{"formula": "Zr2Al2O7 in non-crystalline form", "case": "one Ar atom, site of lowest insertion energy in one supercell, nearest atom of the unperturbed glass 2.5 Å from its center, tightest contact Ar–O 2.64 Å, thermal motion neglected", "xc": "r2SCAN+rVV10", "remark": "a learned potential made the glass", "net Bader charge of the argon atom [e]": -0.04, "largest single-atom displacement of the glass network [angstrom]": 0.20, "deformation energy of the glass [eV]": 0.21}